Computed values

## Mg4ZnS2Se3 (Imm2), +0.75% biaxial strain in the (001) plane
DFT-PBEsol results
calculated direct gap E_g,dir: 2.437 eV